Calculated properties

Within PBE0-D3(BJ)//ωB97X-D3(BJ), the gas-phase dissociative ionization e⁻ + AlCl(OiPr) → Al(OiPr) + Cl⁺ + 2 e⁻ (remark: not checked against measurements) is found to have a 0 K thermochemical limit for the reaction of 16.05 eV.

A defect pair of oxygen on a lattice site and a lattice vacancy in diamond (C) (charge -1, spin 3/2, about Cs symmetry, nucleus: C with 3 C at 1.48 Å, with the most spin) was studied in HSE06 (remark: the ground state is unsure), where its A<sub>iso</sub>(¹³C) equals 61.4 MHz, its anisotropic ¹³C HFC A<sub>aniso</sub> (A∥ = A<sub>iso</sub> + 2A_aniso) equals 25.7 MHz, its N↑ − N↓ in the atom's Voronoi cell equals 0.655 electrons, its site-projected net spin of s character (PAW sphere) equals 0.039 electrons and its p-projected spin magnetization within the atom's PAW sphere equals 0.421 electrons.